Calculated properties

the InGaAlSb3 (010) surface (space group Imm2, #44) was studied in r²SCAN+rVV10, where its surface energy equals 0.65 J/m2.
the HoPdIn (20-21) surface (space group P-62m, #189) was studied in DFT (r2SCAN), where its surface energy equals 1.22 J/m2.
Within r²SCAN+rVV10, the Ba3Sb2O (130) surface (space group Pbam, #55) (remark: may be polar) is found to have a surface energy of 0.69 J/m2.
Within DFT (r2SCAN), the CuGa5Se8 (20-1) surface (space group C2, #5) is found to have a surface energy of 0.41 J/m2.
The (0001) surface of Bi4As2S3 (space group R-3m) was studied in r²SCAN+rVV10, where its surface energy equals 0.21 J/m2.
the Cu8Ga7AlO16 (10-2) surface (space group P1, #1) was studied in DFT (r2SCAN), where its surface energy equals 1.01 J/m2.
the Pb15TiO17 (021) surface (space group Pmm2, #25) was studied in DFT (r2SCAN) (remark: may be polar), where its surface energy equals 0.35 J/m2.
the CuGe2As3 (001) surface (space group Cc, #9) was studied in r²SCAN+rVV10, where its surface energy equals 0.84 J/m2.
the β-K2SO4-type Tl2SeO4 (001) surface was studied in DFT (r2SCAN), where its surface energy equals 0.12 J/m2.
Within r²SCAN+rVV10, the MgZn2In (111) surface (space group P4/mmm, #123) is found to have a surface energy of 0.72 J/m2.
Within r²SCAN+rVV10, the (012) surface of K3Hg8In3 (space group Immm) is found to have a surface energy of 0.50 J/m2.
Within r²SCAN+rVV10, the AgIn2AsS2 (110) surface (space group Cc, #9) is found to have a surface energy of 0.64 J/m2.
the Zn2Si2SbP3 (30-1) surface (space group C2, #5) was studied in DFT (r2SCAN), where its surface energy equals 0.82 J/m2.
the Mg4Hg11CoS16 (001) surface (space group I-42m, #121) was studied in r²SCAN+rVV10, where its surface energy equals 0.53 J/m2.
the BaSrCeBiO6 (011) surface (space group P-1, #2) was studied in r²SCAN+rVV10 (remark: may be polar), where its surface energy equals 0.83 J/m2.
the OsS2 (210) surface (space group Pnnm, #58) was studied in DFT (r2SCAN) (remark: may be polar), where its surface energy equals 1.62 J/m2.
Within r²SCAN+rVV10, the stannite-type Cu2CdSiTe4 (001) surface is found to have a surface energy of 0.45 J/m2.
the Cs12Hg11CdSb12Se36 (10-1) surface (space group Cm, #8) was studied in DFT (r2SCAN) (remark: may be polar), where its surface energy equals 0.24 J/m2.
the α-Si3N4 (3-1-21) surface was studied in DFT (r2SCAN) (remark: may be polar), where its surface energy equals 3.04 J/m2. When Si3N4 (phase not stated) is measured, the mean surface energy is 1.8 J/m² (clean powder).
Within r²SCAN+U, the TiV2O6 (101) surface (space group Cm, #8) is found to have a surface energy of 0.83 J/m2.
Within DFT-PBEsol, the alpha-ThSi2 (001) surface is found to have a surface energy of 1.19 J/m2.
Within r²SCAN+rVV10, the Ga3SbTe3 (201) surface (space group Cm, #8) is found to have a surface energy of 0.48 J/m2.
the TiNbGa (21-30) surface (space group P63/mmc, #194) was studied in DFT (r2SCAN), where its surface energy equals 2.35 J/m2.
the Heusler Ru2VGa (110) surface was studied in DFT (r2SCAN), where its surface energy equals 2.64 J/m2.
the MgRh3 (221) surface (space group Pm-3m, #221) was studied in DFT (r2SCAN), where its surface energy equals 1.91 J/m2.
Within DFT (r2SCAN), the Fe2Co2Al (114) surface (space group I4/mmm, #139) is found to have a surface energy of 2.71 J/m2.
Within DFT (r2SCAN), the BaPtTeO6 (10-12) surface (space group P312, #149) (remark: may be polar) is found to have a surface energy of 1.05 J/m2.
Within DFT (r2SCAN), the La3NbO7 (201) surface (space group Cmcm, #63) is found to have a surface energy of 1.12 J/m2.
the Zr4PtAl (312) surface (space group I422, #97) was studied in DFT (r2SCAN), where its surface energy equals 1.79 J/m2.
the Tl3BO3 (10-10) surface (space group P63/m, #176) was studied in DFT (r2SCAN), where its surface energy equals 0.19 J/m2.
the SbTe2 (20-21) surface (space group P-3m1, #164) was studied in r²SCAN+rVV10, where its surface energy equals 0.30 J/m2.
Within r²SCAN+rVV10, the C6N16 (10-10) surface (space group P63/m, #176) is found to have a surface energy of 0.18 J/m2.